DFT results

| compound | space group | system | method | remark | result |
|---|---|---|---|---|---|
| initially bare Si(100), with buckled dimers (p(2×2)), after adsorbing 5.1 HBr per nm² | - | reaction HBr(g) → HBr(surface, split or whole), 1.18 nm² cell | RPBE//r2SCAN+rVV10 | r2SCAN+rVV10 missed its lab check on metals; a rebuilt layer, which a real surface needn't reach | mean reaction energy between 3.4 nm⁻² and this coverage -0.36 eV |
| W | Pm-3n | Sc migration by the vacancy mechanism, on W's site, paired with a vacancy of W | optB86b-vdW on r2SCAN geometries | not checked against measurements | migration energy along [010] 3.42 eV; upper bound on the migration barrier for three-dimensional diffusion 3.48 eV; E_saddle,max (solute hops) − E_min (solute–vacancy pair) 3.42 eV; solute–vacancy binding energy (positive = attractive) 0.65 eV |
| a-Al2O3 with 7.2 OH/nm² | - | reaction O-H* + TiCl4 → O-TiCl3* + HCl (first ligand exchange), surface supercell of 1.11 nm² | r2SCAN+rVV10 | one patch of a glass that a learned potential made; other bonds change too | ΔE_ZPE of the intrinsic activation barrier (adsorbed state → TS) -0.11 eV; zero-point vibrational energy (ZPVE) correction to the TS energy, relative to the separated reactants -0.05 eV; zero-point correction to ΔE_rxn, from the separated reactants to the separated products -0.10 eV |
| polar orthorhombic (Pca21) Hf0.5Zr0.5O2 with Al on 6.25% of the cation sites and Cl on 3.12% of the anion sites | - | cell and ions relaxed to zero stress, single Hf15Zr15Al2O62Cl2 SQS cell, single-domain state, 1 along the long axis, 3 along P measured from the fluorite phase | r2SCAN+rVV10 | not checked against measurements | effective d33,f of a film clamped by its substrate, along c -5.16 pm/V |